Calculated properties

TPSS gives Sc₂ZnO₄ [No. 160] (remark: doubtful: it includes the strain energy of another functional's geometry) a formation energy of -2.89 eV per atom.